Task: estimate the r²SCAN result for TiRuGe in No. 189.
Answer: E$_{form}$ -0.67 eV atom⁻¹